Simulation summary

Y4SO5 (P21212)
functional: LDA
remark: doubtful: it includes the strain energy of another functional's geometry
energy relative to the composition-weighted average of Y2O3 and Y2S3 in their Pbcn forms: 62.74 meV/atom